| compound | space group | case | functional | remark | E$_{form}$ [eV per atom] |
|---|---|---|---|---|---|
| Rh$_6$IrPt | P4/mmm | - | SevenNet-l3i5 (machine-learned potential) | - | -0.03 |
| SrScAg2Ga2 | P-3m1 | - | SevenNet-l3i5 (machine-learned potential) | - | -0.42 |
| Ba2TlNbO6 | R-3 | - | LDA | doubtful: it includes the strain energy of another functional's geometry | -2.71 |
| WCo$_6$ | I4/mmm | - | TM | doubtful: it includes the strain energy of another functional's geometry | 0.10 |
| PtMoTe$_4$ | C2/m | - | MACE-MPA-0 (machine-learned potential) | doubtful: it includes the strain energy of another functional's geometry | -0.19 |
| SrAs | C2/m | - | LDA | doubtful: it includes the strain energy of another functional's geometry | -0.99 |
| Li$_2$SnI$_4$ | P1 | P1 order with 38% unlike pairs | PET-OMAD-S+D3(BJ) (machine-learned potential) | - | -1.20 |
| NiPtSi2 | Pmc21 | - | vdW-DF-C09 | - | -0.60 |
| AuInGeSe4 | I-4 | - | MS2 | doubtful: it includes the strain energy of another functional's geometry | -0.27 |
| Co$_2$FePtNi$_2$ | P4mm | - | r²SCAN | - | -0.06 |
| C7H5I2NO2 | P-1 | - | HSE06+D3(BJ) | - | -0.14 |
| Mg6Ag2Ga | P-3m1 | - | PET-MAD-S 1.6 (machine-learned potential) | - | -0.10 |
| TiCr2Ga5 | I4/mmm | - | PBEsol | not the ground state | -0.16 |
| EuNi$_2$In$_2$ | C2/m | - | PBEsol | - | -0.33 |
| Cd3ZnS3Te | P3m1 | - | PBEsol | doubtful: it includes the strain energy of another functional's geometry | -0.54 |
| Zn6STeSe4 | #12 | - | PET-MAD-S 1.6 (machine-learned potential) | - | -0.50 |
| CuGaSb | I4mm | - | LDA | doubtful: it includes the strain energy of another functional's geometry | 0.23 |
| Rb4HfS4 | I-42m | - | LDA | doubtful: it includes the strain energy of another functional's geometry | -1.33 |
| Al$_7$N$_3$Sb$_2$As$_2$ | P1 | - | r²SCAN | - | -0.62 |
| Ba$_5$Sb$_2$OS | P4/mmm | - | PBEsol+D3(BJ) | - | -1.81 |
| Pd$_3$Sn | P6$_3$/mmc | - | r²SCAN | - | -0.47 |
| Nb2AlN | P63/mmc | - | HSE06 | - | -0.82 |
| CuCd2AlTe4 | I-42m | - | PBEsol | - | -0.33 |
| Nb2Ga3Si | Fddd | - | r²SCAN | - | -0.25 |
| Lu$_8$AsP$_3$Sb$_4$ | I4/mmm | - | r²SCAN | - | -1.39 |
| NiCu4Al5 | P3m1 | - | r²SCAN | - | -0.12 |
| VCo$_5$Cu$_2$ | I4/mmm | - | rMS-RPBEl | doubtful: it includes the strain energy of another functional's geometry | 0.02 |
| Ru$_3$Ge | Pm-3m | - | PBEsol | - | 0.23 |
| NiCoSi4 | R-3m | - | rSCAN | doubtful: it includes the strain energy of another functional's geometry | -0.40 |
| CdSnSb$_2$ | Amm2 | - | PET-OMat-S (machine-learned potential) | - | 0.01 |
| TiNiCu$_2$ | F-43m | - | MACE-MPA-0 (machine-learned potential) | - | -0.16 |
| Ba2GaNbO6 | Fm-3m | - | PBEsol | - | -2.82 |